DFT results

| crystal | symmetry | case | method | remark | result |
|---|---|---|---|---|---|
| Ba5ScO6(021) | C2/m | - | r²SCAN | - | workfunction 2.63 eV |
| Ba4Sb2O | I4mm | neutral barium-site vacancy (V(Ba)), at the Ba-rich extreme | r2SCAN+rVV10 | - | E_form 3.36 eV |
| BaSrSb3(201) | Pnna | - | r2SCAN+rVV10 | perhaps lowered by a distortion | specific surface energy 0.57 J m-2 |
| Ag16Cu8NiO4(PO4)7 | P1 | - | r²SCAN | - | calculated electronic band gap 0.10 eV |
| La4Bi3 | I-43d | (100) surface | r²SCAN | - | Ead (intact H2, r2SCAN) -0.16 eV |
| ScHf4N5 | R-3m | interstitial copper atom (Cu(i)) | r²SCAN | - | Eb of one added Cu atom -6.76 eV; V(host + one Cu atom) − V(host) 13.9 Å³; net cell magnetic moment change ΔM for one added Cu atom 0.00 μ_B |
| Nb7Al9 | P4/mmm | - | r²SCAN | - | E_form -0.33 eV atom⁻¹ |
| Ni2ZnB | C2/m | face: (3 1 0), rich: Zn | r²SCAN | - | (310) surface energy γ for the lowest-energy termination at the zinc-rich limit 1.86 J m-2 |
| Mg2ZnS3(010) | Cc | atoms: as cut | r2SCAN+rVV10 | - | VBM depth below vacuum (semi-local functional) 5.83 eV; EA (semi-local DFT) 2.24 eV |
| Sr8BiZr7O24 | P-1 | - | r2SCAN0 | - | volumetric mass density 5.79 g cm⁻³; energy above the lowest-energy combination of other phases 22 meV/atom |
| BiZnO3 | R3 | - | r²SCAN | - | E_form -1.20 eV atom⁻¹ |
| Zr2BTe | P63/mmc | - | r²SCAN | - | V/N 19.4 Å³ per atom |
| TaO(AsO4) | Pnma | - | r²SCAN | - | volumetric mass density 5.05 g cm⁻³; energy above the lowest-energy combination of other phases 9 meV/atom; energy of cohesion 5.79 eV atom⁻¹ |
| LiZn2GaS4 | I-42m | (102) surface | r²SCAN | on (102), next to S and Zn | DFT-r2SCAN reaction barrier for H2 dissociation starting from the free molecule and clean surface 0.6 eV; r2SCAN E_act for H2_ads dissociation 0.70 eV; DFT-r2SCAN transition-state energy for bond cleavage in H2 0.60 eV; r2SCAN energy of H2 fragments coadsorbed on neighboring sites 0.41 eV |
| Cu7Ge3 | C2/m | - | r²SCAN | - | calculated electronic band gap 0.00 eV |
| Li6Nb2O7 | C2/c | start: r²SCAN | GW (G0W0@r2SCAN) | - | calculated electronic band gap 1.41 eV |
| Rb2Pt(BrO3)6 | R-3 | - | r²SCAN | - | volumetric mass density 4.34 g cm⁻³; energy above the lowest-energy combination of other phases 249 meV/atom; energy of cohesion 2.62 eV atom⁻¹ |
| BiO(NO3) (bismuthyl nitrate) | Aem2 | (100)-oriented surface | r2SCAN+rVV10 | - | specific surface energy 0.17 J m-2 |
| Hf3IrN | Cmcm | - | r²SCAN | - | E_form -1.31 eV atom⁻¹ |
| Ni16Ti7GeO32 | P-43m | - | HSE06 | - | volumetric mass density 5.36 g cm⁻³; energy above the lowest-energy combination of other phases 0 meV/atom |
| TaCo2B2 | C2/m | - | r²SCAN | - | net magnetic moment μ 0.00 μB per atom |
| ordered Mg0.5Hg0.5S | P-4m2 | - | r²SCAN | - | vertical energy gap from the conduction band edge to the next band up 2.71 eV; closest approach in energy of the top valence band to the next lower band around the VBM 0.00 eV; minimum eigenvalue of the hole effective-mass tensor 0.92 m_0; largest principal effective mass of holes 1.33 m_0; energy separation between the VBM and the opposite-spin valence band edge 0.00 eV; splitting between the top two valence bands at the VBM 0.00 eV |
| Mg3ZnS4 | P-43m | - | the study of doping limits (r2SCAN, against HSE06's band edges) | - | n-type Fermi-level limit below EC 0.00 eV; p-type pinning energy relative to the VBM 0.40 eV |
| KCaBr3 (potassium calcium bromide) | Pnma | - | an optimally tuned hybrid (PBE-based) | - | SR exact-exchange weight from optimal tuning 51.9 %; spread of the WF selected for tuning 1.73 Å² |